CaTaO$_3$ (#221) (uniaxial [110] strain of +1.5%, laterally clamped) was studied in SevenNet-l3i5 (machine-learned potential), where its energy relative to the unstrained cell equals 2.388 meV/atom and its uniaxial stress, positive in tension equals 3.876 GPa.